| Crystal | Space group | System | Theory | Remark | Result | lab value |
|---|---|---|---|---|---|---|
| ordered Cd₀.₂Zn₀.₈Se₀.₈S₀.₂ | Imm2 | Li_Cd center | r2SCAN with HSE06 band edges | further charges may be stable | acceptor level (0/−) above E_v 0.22 eV; acceptor level (0/−) below E_c 2.08 eV | - |
| Ba2Cu2CrF12 | P-1 | (001) surface, ending in F over F | r2SCAN | - | work function Φ 7.5 eV | - |
| CdCu₂Se₃SiTe(110) surface | Cm | a half layer of Te termination above Cd, from the bulk band edges | r2SCAN | - | electron affinity χ 3.8 eV | - |
| YMg₀.₇₃₃Au₀.₂₆₇ | Pm3̄m | chemically disordered alloy | r2SCAN | - | mean nearest-neighbor Y–Mg bond distance 3.29 Å; mean nearest-neighbor Y–Au bond distance 3.16 Å | - |
| Rb2Li14Pb3O14 | Immm | Ce on Pb's site, site 4i at 0 0 0.23 | r2SCAN with HSE06 band edges | - | number of unpaired electrons (q = +1) 1; number of unpaired electrons (q = 0) 0.00 | - |
| MgMoO₆Te(001) surface | P2₁2₁2 | 2 O termination above Mo, from the bulk band edges | r2SCAN+rVV10 | - | E_vac − E_VBM 8.2 eV | - |
| AlK₂LiP₂ | Ibam | Vac_P center | r2SCAN with HSE06 band edges | - | double donor level (2+/+) above E_v 0.38 eV; double donor level (2+/+) below E_c 2.27 eV; donor level (+/0) above E_v 1.85 eV; donor level (+/0) below E_c 0.79 eV; acceptor level (0/−) above E_v 2.59 eV; acceptor level (0/−) below E_c 0.06 eV | - |
| Bi₂BrEuO₄(001) surface | P4/mmm | a half layer of Br termination above Bi, from the bulk band edges | r2SCAN | - | electron affinity χ 6.1 eV | - |
| AsCsSe₂ | Pbca | P_Se center, 8c site (0.02, 0.63, 0.72) | HSE06 | further charges may be stable | acceptor level (0/−) above E_v 0.82 eV; acceptor level (0/−) below E_c 1.18 eV | - |
| ordered Sr₀.₅Ca₁.₅Sn(011) surface | Pmc2₁ | SrSn termination above Ca, from the bulk band edges | r2SCAN | - | E_vac − E_VBM 3.1 eV | - |
| Co2(OH)3Cl | C2/m | (31-1) surface, ending in OHCl over 2 Co, from the bulk band edges | r2SCAN+U | - | E_vac − E_VBM 6.7 eV | - |
| Ga₂Mg₂S₄Se(0001) surface | P3̄m1 | S termination above Ga, from the bulk band edges | HSE06 | - | E_vac − E_VBM 5.3 eV | - |
| AgBaSe₃Y | Cmcm | Vac_Ag center, under the most favorable growth conditions for the defect | r2SCAN+rVV10 with HSE06 band edges | - | formation energy ΔE_f with the Fermi level at the center of the bandgap -0.08 eV | - |
| Si | - | Coᵢ-C_Si | HSE06 | - | E_b (C_Si× + Coᵢ• ⇌ (C_Si–Coᵢ)•, isolated defects minus complex) -0.22 eV; E_b (C_Si× + Coᵢ× ⇌ (C_Si–Coᵢ)×, isolated defects minus complex) 0.34 eV | - |
| In₄Se₃ | Pnnm | I_Se center, 4g position, fractional coordinates 0.36, 0.77, 0, growth environment where the defect forms most readily | r2SCAN+rVV10 with HSE06 band edges | - | formation energy at the VBM for charge state +1 -0.07 eV; formation energy at the VBM for charge state 0 0.52 eV | - |
| 8H-CSi(101̄0) surface | - | a half layer of Si₂C₂ termination above Si₃C₃, from the bulk band edges | HSE06 | - | E_vac − E_VBM 6.4 eV | CSi (phase not stated): ionisation energy = 6.46 eV (p-type; sum of electron affinity and band gap) |
| PbBiO(AsO4) | C2/m | (11-1) surface, ending in Pb over O, from the bulk band edges | r2SCAN | - | electron affinity χ 2.9 eV | - |
| BrCuO₂Sr₂ | R3̄m | Vac_Br center, under the most favorable growth conditions for the defect | r2SCAN with HSE06 band edges | - | formation energy ΔE_f with the Fermi level at the center of the bandgap 1.99 eV | - |
| N₂SiSr(100) surface | P2₁/c | Sr termination above 2 N | r2SCAN | - | perpendicular relaxation of the outermost strontium atoms away from the slab's central plane -0.17 Å | - |
| rutile O₂Sn | P4₂/mnm | Vac_Sn center | HSE06 | v_Sn(-4) may not be converged; v_Sn can rearrange into a lower defect | transition level (3−/4−) above E_v 2.45 eV; transition level (3−/4−) below E_c 0.39 eV | - |
| CsEuBr3 | Pnma | (010) surface, ending in Br over Eu, from the bulk band edges | HSE06 | - | E_vac − E_VBM 4.7 eV | - |
| In₂P₄Sr₃ | Pnnm | In_P center, 4g site at (0.25, 0.83, 0) | r2SCAN+rVV10 with HSE06 band edges | - | double donor level (2+/+) above E_v 0.01 eV; double donor level (2+/+) below E_c 1.32 eV; donor level (+/0) above E_v 0.40 eV; donor level (+/0) below E_c 0.93 eV; acceptor level (0/−) above E_v 0.73 eV; acceptor level (0/−) below E_c 0.60 eV | - |
| La₂Ni₃(001) surface | Cmce | Ni termination above La | r2SCAN | - | work function Φ 3.0 eV | - |
| (Lu₀.₁In₀.₉)₂Si₂O₇ | C2/m | chemically disordered alloy | HSE06 | - | computed band gap including spin-orbit coupling 4.80 eV; computed E_g^dir 4.87 eV; computed band gap bowing parameter 0.57 eV; bowing parameter with spin-orbit coupling 1.06 eV | - |
| 1T-S₂Zr | - | neutral Vac_Zr center, at the Zr-rich extreme | r2SCAN+rVV10 | - | defect formation energy 8.1 eV | - |
| CuS₇SiY₃ | P6₃ | P_Si center | r2SCAN with HSE06 band edges | further charges may be stable | transition level (+/−) above E_v 2.24 eV; transition level (+/−) below E_c 0.51 eV; transition level (−/3−) above E_v 2.64 eV; transition level (−/3−) below E_c 0.11 eV | - |
| La3Cu2Al3 | Cmcm | (010) surface, ending in La over 2 La | r2SCAN | - | surface formation energy 0.8 J/m2 | - |
| HgTe₃Zn₂ | Cc | Fe_Zn center, lattice site 4a (0.0 0.42 0.0), growth environment most favourable for its incorporation | r2SCAN+rVV10 with HSE06 band edges | further charges may be stable | formation energy at the VBM for charge state +1 0.09 eV; formation energy at the VBM for charge state 0 0.40 eV; formation energy at the VBM for charge state -1 1.66 eV | - |
| Al₂Ca₃Ge₂ | Immm | diffusion of interstitial calcium, path: the easiest that leads in all three directions | r2SCAN on a learned potential's paths | - | migration barrier E_m for 3D percolation 0.75 eV | - |
| Al₃HfNiRh₂Zr₂(010) surface | Amm2 | Zr termination above Rh | r2SCAN | - | work function Φ 3.8 eV | - |
| ordered TiGe₀.₅Si₁.₅ | Pmmn | isolated S impurity | r2SCAN | it replaces Ge; with a chemical potential of 0.0 eV for the replaced atom | E_sol relative to the pure solute element 0.45 eV | - |
| wurtzite AlN | P63mc | O on N's site next to interstitial H | r2SCAN | at or just beyond a band edge in HSE06 | transition level (0/2−) above E_v 5.12 eV | - |